formula  symmetry  case  functional  size of the change of volume for each F atom added [Å³]
SbYZr  I4/mmm, No. 139  element: F  r2SCAN+rVV10  5.7